Calculated properties

formula & system & method & remark & result \\
\hline
ferroelectric Pca21-phase HfO2 with uncompensated V_O (1.56% of O sites) & (001) film at -2% biaxial strain, Hf32O63 cell, uniform polarization reversal with oxygen crossing the cation planes, through Pbcm & DFT (PBEsol) & not checked against measurements & switching barrier 137.2 meV per formula unit; energy of the reversed state relative to the start, with the dopants left in place 0.1 meV per formula unit; spontaneous polarization (half the charge switched along c) 66.4 μC/cm² \\
Zr-substituted wurtzite AlN (cation-site fraction 18.8%) with compensating cation vacancies (cation-site fraction 6.25%) & stress-free, one quasi-random Al36Zr9N48 cell, uniform polarization reversal through the layered hexagonal structure & DFT (PBEsol) & not checked against measurements & switching barrier 77.9 meV per formula unit; energy of the reversed state relative to the start, with the dopants left in place 6.4 meV per formula unit; spontaneous polarization (half the charge switched along c) 107.0 μC/cm² \\
polar orthorhombic HfO2 (space group 29) with a cation-site Te fraction of 6.25% & stress-free, one quasi-random Hf30Te2O64 cell, lowest unconstrained path found for polarization reversal in 32 formula units & DFT (PBEsol) & not checked against measurements & switching barrier 54.6 meV per formula unit \\
orthorhombic Pca2_1 ZrO2 with Y and Sc on 3.12% and 3.12% of the cation sites and compensating V_O on 1.56% of the O sites & stress-free, one quasi-random Zr30YScO63 cell, lowest unconstrained path found for polarization reversal in 32 formula units & DFT-LDA & not checked against measurements & switching barrier 22.9 meV per formula unit \\
wurtzite AlN containing 16.7 at.% lutetium relative to total cations & stress-free, one quasi-random Al40Lu8N48 cell, lowest unconstrained path found for polarization reversal in 48 formula units & DFT-LDA & not checked against measurements & switching barrier 76.9 meV per formula unit \\
wurtzite ZnO containing 4.17 at.% strontium relative to total cations & stress-free, one quasi-random Zn46Sr2O48 cell, uniform polarization reversal through the layered hexagonal structure & DFT (PBEsol) & not checked against measurements & switching barrier 126.2 meV per formula unit; energy of the reversed state relative to the start, with the dopants left in place 0.0 meV per formula unit; spontaneous polarization (half the charge switched along c) 83.4 μC/cm² \\
orthorhombic Pca2_1 Hf0.5Zr0.5O2 with La and Ga on 3.12% and 3.12% of the cation sites and compensating V_O on 1.56% of the O sites & stress-free, one quasi-random Hf15Zr15LaGaO63 cell, uniform polarization reversal through the tetragonal structure & DFT-LDA & not checked against measurements; the tetragonal structure is distorted & switching barrier 50.1 meV per formula unit; energy of the reversed state relative to the start, with the dopants left in place 25.3 meV per formula unit; spontaneous polarization (half the charge switched along c) 50.5 μC/cm² \\
ZrO2 (polar orthorhombic Pca2₁) doped with Y on 6.25% of the cation sublattice and charge-balanced by vacancies on 1.56% of O sites & (001) film at +1% biaxial strain, one quasi-random Zr30Y2O63 cell, uniform polarization reversal through the tetragonal structure & DFT-LDA & not checked against measurements; the tetragonal structure is no minimum here, so the path may pass by others & switching barrier 32.5 meV per formula unit; energy of the reversed state relative to the start, with the dopants left in place 12.2 meV per formula unit; spontaneous polarization (half the charge switched along c) 48.1 μC/cm² \\
Hf0.5Zr0.5O2 (polar orthorhombic Pca2₁) doped with B on 12.5% of the cation sublattice and charge-balanced by vacancies on 3.12% of O sites & stress-free, one quasi-random Hf14Zr14B4O62 cell, lowest unconstrained path found for polarization reversal in 32 formula units & r²SCAN+rVV10 & not checked against measurements & switching barrier 64.7 meV per formula unit \\
wurtzite GaN containing 50 at.% scandium relative to total cations & (0001) film at +1% biaxial strain, one quasi-random Ga24Sc24N48 cell, lowest unconstrained path found for polarization reversal in 48 formula units & HSE06 on r²SCAN+rVV10 geometries & not checked against measurements & switching barrier 53.6 meV per formula unit \\
polar orthorhombic (Pca21) Hf0.5Zr0.5O2 with Ce on 6.25% of the cation sites & (001) film at +1% biaxial strain, one quasi-random Hf15Zr15Ce2O64 cell, uniform polarization reversal through the tetragonal structure & DFT-LDA & not checked against measurements; the tetragonal structure is no minimum here, so the path may pass by others & switching barrier 50.8 meV per formula unit; energy of the reversed state relative to the start, with the dopants left in place 2.8 meV per formula unit; spontaneous polarization (half the charge switched along c) 50.9 μC/cm² \\
Mg-Zr co-doped wurtzite AlN with 25% Mg and 25% Zr on the cation sites & stress-free, one quasi-random Al24Mg12Zr12N48 cell, lowest unconstrained path found for polarization reversal in 48 formula units & r²SCAN+rVV10 & not checked against measurements & switching barrier 38.3 meV per formula unit \\